Formula, Symmetry, Functional, States at the Fermi level [per eV per atom]
intermetallic Yb5Ni4Sn10, "P4/mbm, no. 127", DFT-r2SCAN, 0.74